First-principles data

| formula | symmetry | system | functional | thermopower at 300 K for a doping level of 1e+18 cm⁻³ [uV/K] | thermopower at 300 K for a doping level of 1e+19 cm⁻³ [uV/K] | thermopower at 300 K for a doping level of 1e+20 cm⁻³ [uV/K] |
|---|---|---|---|---|---|---|
| orthorhombic Al2N4Sr3 | Pnna | electrons | r²SCAN + SOC | -367 | -181 | -54 |